A (10-11) slab of cobalt telluride Co$_5$Te$_6$ (space group R-3, #148) (film 5.4 angstroms in thickness) was studied in DFT (r2SCAN), where its D(E) averaged from about 0.2 eV below to about 0.2 eV above E$_F$ equals 0.857 states/eV per atom. the zirconium germanide Zr$_2$Ge (space group P4/nmm, #129) was studied in DFT (PBEsol), where its minimum optical phonon frequency ω$_{min}$ at the Γ point (imaginary modes negative) equals 107.5 cm⁻¹. the yttrium niobium nitride YNbN$_2$ (space group P6$_3$/mmc, #194) was studied in MS1 (remark: doubtful: the gap is so narrow that the bands may be crossed or inverted), where its calculated bandgap equals 0.12 eV. A (0001) film of NbCo3 (about 14 Å thick) was studied in HSEsol, where its D(E) averaged from about 0.2 eV below to about 0.2 eV above E$_F$ equals 0.236 states/eV per atom, its spin polarisation near the Fermi level equals -0.54 % and its maximum local spin moment equals 1.639 μ_B.